Co2NiGe2 (P4/mbm, No. 127), pressure: 10 GPa | DFT-r2SCAN | relative change in volume ΔV/V0 -4.476 %
Ga5N2PSb2 (R3m, No. 160), pressure: 5 GPa | DFT-r2SCAN | relative change in volume ΔV/V0 -5.568 %
AlCrRh4Ga2 (P4/mmm), at 12 GPa | DFT-PBEsol | relative change in volume ΔV/V0 -4.822 %
BiCu2Ba2As (P-6m2, No. 187), pressure: 1.5 GPa | DFT-r2SCAN | relative change in volume ΔV/V0 -2.843 %
NbTi3C2N2 (R-3m, No. 166), pressure: 3 GPa | DFT-r2SCAN | relative change in volume ΔV/V0 -1.019 %
CrWO6 (P4/nmm, No. 129), pressure: 5 GPa | DFT-r2SCAN | relative change in volume ΔV/V0 -7.317 %
CSe2 (P42/mnm, No. 136), pressure: 3 GPa | HSE06+D3 | relative change in volume ΔV/V0 -30.60 %
Cu7Si2 (P-3m1, No. 164), pressure: 6 GPa | DFT-r2SCAN | relative change in volume ΔV/V0 -3.395 %